Crystal & Case & Functional & Remark & Nuclear quadrupole coupling constant C_Q of ¹⁷O [MHz] \\
\hline
amorphous In-Ga-Zn oxide (In:Ga:Zn = 10:1:1) & O atom (bonded to 4 In; 3.51 Å from the defect) at interstitial H (charge -1; as a hydroxyl; nearest metals In at 2.5 Å, In at 2.6 Å, In at 2.7 Å, In at 2.7 Å and In at 3.0 Å) & LAK on r2SCAN geometries & such values missed their lab check; a learned potential made the glass; it may ionize in a larger cell; metals trap two of the electrons, and in HSE06 such forms are almost never as stable as charge +1; includes a lasting rearrangement of the glass & -2.84 \\